[r2SCAN+rVV10] Fr2NbNiS4 [Fddd]: mean Bader charge (Fr) = 0.83 e, mean Bader charge (Ni) = 0.52 e, mean Bader charge (Nb) = 1.80 e, mean Bader charge (S) = -1.00 e
[r2SCAN+U] NaCa2PuBr8 [P2/m]: mean Bader charge (Na) = 0.88 e, mean Bader charge (Ca) = 1.58 e, mean Bader charge (Pu) = 1.98 e, mean Bader charge (Br) = -0.75 e
[r2SCAN+rVV10] Ac2OTe2 [Ibam]: mean Bader charge (Ac) = 2.04 e, mean Bader charge (O) = -1.46 e, mean Bader charge (Te) = -1.31 e
[r2SCAN+rVV10] C10H10N4O6Zn [P21/c]: mean Bader charge (Zn) = 1.38 e, mean Bader charge (C) = 0.57 e, mean Bader charge (O) = -1.26 e, mean Bader charge (N) = -0.71 e, mean Bader charge (H) = 0.33 e
[r2SCAN+U] Li7PuO6 [R3]: mean Bader charge (Li) = 0.88 e, mean Bader charge (Pu) = 2.51 e, mean Bader charge (O) = -1.45 e
[r2SCAN+U] Ca6MoO8 [I4/mmm]: mean Bader charge (Ca) = 1.54 e, mean Bader charge (Mo) = 2.24 e, mean Bader charge (O) = -1.44 e
[r2SCAN+rVV10] TlAgScCl6 [C2]: mean Bader charge (Tl) = 0.82 e, mean Bader charge (Ag) = 0.85 e, mean Bader charge (Sc) = 2.02 e, mean Bader charge (Cl) = -0.61 e
[r2SCAN meta-GGA] La2Ga3 [Cmce]: mean Bader charge (La) = 1.25 e, mean Bader charge (Ga) = -0.84 e